Computed values

1. Zn₃SeS₂ (Cc), negative charge carriers (e⁻): r²SCAN + SOC Seebeck coefficient α for a doping density of 1e+18/cm³ at room temperature -270 μV K⁻¹, Seebeck coefficient α for a doping density of 1e+19/cm³ at room temperature -104 μV K⁻¹, Seebeck coefficient α for a doping density of 1e+20/cm³ at room temperature -27 μV K⁻¹
2. La₄N₂Se₂S (C2/m), negative charge carriers (e⁻): r²SCAN + SOC (remark: The undoped crystal's own electrons and holes change the coefficient by 10 μV/K or more up to 10¹⁸ per cm³ at 900 K, and the second set's often at heavier doping and lower temperature too. Those values hang on the gap, and on giving electrons and holes the same relaxation time. r2SCAN usually makes a gap too narrow. HSE06 gives these bands a gap of 1.62 eV) Seebeck coefficient α for a doping density of 1e+18/cm³ at room temperature -570 μV K⁻¹, Seebeck coefficient α for a doping density of 1e+19/cm³ at room temperature -372 μV K⁻¹, Seebeck coefficient α for a doping density of 1e+20/cm³ at room temperature -178 μV K⁻¹, Seebeck coefficient α for a doping density of 1e+21/cm³ at room temperature -38 μV K⁻¹
3. kesterite-type ZnCu₂GeSe₄, holes: HSE06 + SOC Seebeck coefficient α for a doping density of 1e+18/cm³ at room temperature 468 μV K⁻¹, Seebeck coefficient α for a doping density of 1e+19/cm³ at room temperature 280 μV K⁻¹, Seebeck coefficient α for a doping density of 1e+20/cm³ at room temperature 131 μV K⁻¹, Seebeck coefficient α for a doping density of 1e+21/cm³ at room temperature 53 μV K⁻¹
4. NbSb₂ (C2/m), negative charge carriers (e⁻): r²SCAN + SOC (remark: The undoped crystal's own electrons and holes change the coefficient by 10 μV/K or more up to 10²⁰ per cm³ at 300 K, up to 10²⁰ at 600 K and up to 10²¹ at 900 K, and the second set's often at heavier doping and lower temperature too. Those values hang on the overlap, and on giving electrons and holes the same relaxation time. HSE06 gives these bands no gap) Seebeck coefficient α for a doping density of 1e+18/cm³ at room temperature -4 μV K⁻¹, Seebeck coefficient α for a doping density of 1e+19/cm³ at room temperature -5 μV K⁻¹, Seebeck coefficient α for a doping density of 1e+20/cm³ at room temperature -16 μV K⁻¹, Seebeck coefficient α for a doping density of 1e+21/cm³ at room temperature -30 μV K⁻¹
5. orthorhombic Bi₂Se₃, holes: HSE06 + SOC Seebeck coefficient α for a doping density of 1e+18/cm³ at room temperature 587 μV K⁻¹, Seebeck coefficient α for a doping density of 1e+19/cm³ at room temperature 389 μV K⁻¹, Seebeck coefficient α for a doping density of 1e+20/cm³ at room temperature 197 μV K⁻¹, Seebeck coefficient α for a doping density of 1e+21/cm³ at room temperature 72 μV K⁻¹
6. Ce(SO₄)₂·4H₂O (Fddd), holes: r²SCAN + SOC (remark: The undoped crystal's own electrons and holes change the coefficient by 10 μV/K or more up to 10¹⁸ per cm³ at 900 K, and the second set's often at heavier doping and lower temperature too. Those values hang on the gap, and on giving electrons and holes the same relaxation time. r2SCAN usually makes a gap too narrow. HSE06 gives these bands a gap of 2.56 eV; The holes are so heavy that they may hop rather than move in bands, which the calculation assumes) Seebeck coefficient α for a doping density of 1e+18/cm³ at room temperature 768 μV K⁻¹, Seebeck coefficient α for a doping density of 1e+19/cm³ at room temperature 570 μV K⁻¹, Seebeck coefficient α for a doping density of 1e+20/cm³ at room temperature 371 μV K⁻¹, Seebeck coefficient α for a doping density of 1e+21/cm³ at room temperature 171 μV K⁻¹
7. Mg3HgS4 (Pmn21), holes: HSE06 + SOC Seebeck coefficient α for a doping density of 1e+18/cm³ at room temperature 605 μV K⁻¹, Seebeck coefficient α for a doping density of 1e+19/cm³ at room temperature 409 μV K⁻¹, Seebeck coefficient α for a doping density of 1e+20/cm³ at room temperature 229 μV K⁻¹, Seebeck coefficient α for a doping density of 1e+21/cm³ at room temperature 101 μV K⁻¹
8. Na₂H₄Te₂O₇ (P1̄), negative charge carriers (e⁻): r²SCAN + SOC Seebeck coefficient α for a doping density of 1e+18/cm³ at room temperature -660 μV K⁻¹, Seebeck coefficient α for a doping density of 1e+19/cm³ at room temperature -462 μV K⁻¹, Seebeck coefficient α for a doping density of 1e+20/cm³ at room temperature -266 μV K⁻¹, Seebeck coefficient α for a doping density of 1e+21/cm³ at room temperature -92 μV K⁻¹
9. MgY₂BaO₅ (Immm), holes: HSE06 + SOC Seebeck coefficient α for a doping density of 1e+18/cm³ at room temperature 745 μV K⁻¹, Seebeck coefficient α for a doping density of 1e+19/cm³ at room temperature 546 μV K⁻¹, Seebeck coefficient α for a doping density of 1e+20/cm³ at room temperature 348 μV K⁻¹, Seebeck coefficient α for a doping density of 1e+21/cm³ at room temperature 152 μV K⁻¹
10. ordered Mg₀.₅Zn₀.₅Se (Cm), negative charge carriers (e⁻): HSE06 + SOC Seebeck coefficient α for a doping density of 1e+18/cm³ at room temperature -271 μV K⁻¹, Seebeck coefficient α for a doping density of 1e+19/cm³ at room temperature -105 μV K⁻¹, Seebeck coefficient α for a doping density of 1e+20/cm³ at room temperature -27 μV K⁻¹
11. TlKCl₄ (I4₁/a), negative charge carriers (e⁻): HSE06 + SOC Seebeck coefficient α for a doping density of 1e+18/cm³ at room temperature -439 μV K⁻¹, Seebeck coefficient α for a doping density of 1e+19/cm³ at room temperature -246 μV K⁻¹, Seebeck coefficient α for a doping density of 1e+20/cm³ at room temperature -89 μV K⁻¹, Seebeck coefficient α for a doping density of 1e+21/cm³ at room temperature -40 μV K⁻¹
12. beta-TeO₂ (Pbca), negative charge carriers (e⁻): r²SCAN + SOC Seebeck coefficient α for a doping density of 1e+18/cm³ at room temperature -556 μV K⁻¹, Seebeck coefficient α for a doping density of 1e+19/cm³ at room temperature -359 μV K⁻¹, Seebeck coefficient α for a doping density of 1e+20/cm³ at room temperature -176 μV K⁻¹, Seebeck coefficient α for a doping density of 1e+21/cm³ at room temperature -56 μV K⁻¹